First-principles data

crystal & space group & method & result \\
\hline
AgFe$_{2}$OF$_{5}$ & Pmma & r2SCAN+U & net moment 0.00 μB per atom \\
UAu5 & F-43m & DFT-r2SCAN & energy of formation -0.28 eV per atom \\
MnGaGe & P4/nmm & r2SCAN+rVV10 & density 6.98 g/cm³; energy above competing phases 33 meV/atom; cohesive energy 3.66 eV/atom; states at Fermi level 0.37 per eV per atom \\
Ar$_{2}$NaSbF$_{6}$ & Fm$\bar{3}$m & DFT-PBE & calculated band gap 4.90 eV \\
RbNiFeF$_{7}$ & Pc & r2SCAN+U & density 4.04 g/cm³; energy above competing phases 50 meV/atom \\
ordered Ba$_{0.5}$Sr$_{0.5}$O & P$\bar{6}$m2 & DFT-HSE06 & calculated least direct gap 4.29 eV \\
CsCoCl4 & P-1 & r2SCAN+rVV10 & density 3.65 g/cm³; cohesive energy 3.28 eV/atom \\
AgCuMnTe2 & Cc & r2SCANh & energy of formation -0.32 eV per atom \\
Sc$_{2}$ON & I4$_{1}$/amd & DFT-r2SCAN & bulk modulus 202 GPa \\
Na$_{4}$CuMn$_{5}$O$_{10}$ & C2/m & DFT-r2SCAN & volume 10.5 Å³ per atom \\
BaSr$_{2}$Br$_{6}$ & P$\bar{3}$1m & r2SCAN+rVV10 & net moment 0.00 μB per atom \\
Bi2O2S & I4/mmm & HSE06+D3 & energy of formation -1.00 eV per atom \\
Ba3Sn2O5(OH)4 & C2/m & r2SCAN+rVV10 & energy of formation -2.11 eV per atom \\
Na3Ge2Br7 & C2/m & r2SCAN+rVV10 & volume 28.5 Å³ per atom \\
SrCaSn & Pnma & DFT-HSE06 & net moment 0.00 μB per atom \\
triclinic CaGe$_{2}$O$_{5}$ & - & DD-r2SCANH with spin-orbit coupling & excess of the least direct gap over the band gap by DD-r2SCANH 0.03 eV \\